Simulation summary

Within ωB97X-D3(BJ), gaseous C6H5I (name: iodobenzene) is found to have a carbon–iodine bond length of 2.083 Å, an internuclear distance of the C–C bond of 1.389 Å and a carbon–hydrogen bond length of 1.083 Å.